When the (1 0 0) face of monoclinic Bi1 K1 O2 [C2/c] (15.9 Å thin film) is calculated with GGA-PBEsol, the electron affinity is 3.5 eV.